First-principles data

[r2SCAN] cubic Ba2LuO6P (#225), +1.6% biaxial strain in the (001) plane, other dimensions held (remark: without LO-TO splitting): highest phonon wavenumber at q = 0 (without LO–TO splitting) = 722 cm⁻¹